Within GGA-PBEsol, VMg2O3 (space group No. 71) is found to have a maximum local spin moment of 2.059 Bohr magnetons. Zn4Cu2Mg (space group No. 166) was studied in r2SCAN+D3(BJ)-ATM, where its density of electronic states g(E) within roughly 0.2 eV on either side of the Fermi level equals 0.177 states/eV per atom.